DFT results

When AcS (Cmcm, No. 63) is calculated with r2SCAN, the energy of formation is -2.05 eV/atom.